RPBE run on regular Al-O bond near the interface of Al2O3 on Al0.25Ga0.75N(0001), 1.6 Å into the amorphous Al2O3 from interface 1, the Ga face, (0001), of Al0.25Ga0.75N against Al2O3, total charge 0, reaction: among the atoms of Al-O + H2O, a step that breaks Ga-O, O-Al, O-Al, Al-O and O-H and forms Ga-O, Al-O, O-H, O-Al, Al-O, Al-O and Al-O (remark: one path at one site in one model; not checked against measurements) finished: formation energy of the initial state from the neutral site and gas-phase H2O = 2.40 eV, relative energy of the final state (zero: separated neutral site and H2O gas molecule) = 1.73 eV
HSE06 run on an O vacancy near the interface of SiO2 on the polar faces of 4H-SiC, 5.2 Å into the amorphous SiO2 from interface 1, the Si face, (0001), of 4H-SiC against SiO2, total charge 0, reaction: Si-Si + H2O → Si-OH + H-Si (remark: one path at one site in one model; not checked against measurements) finished: formation energy of the initial state from the neutral site and gas-phase H2O = 0.09 eV, TS energy referenced to the separated reactants, neutral site and gas-phase H2O = 1.32 eV, relative energy of the final state (zero: separated neutral site and H2O gas molecule) = -1.86 eV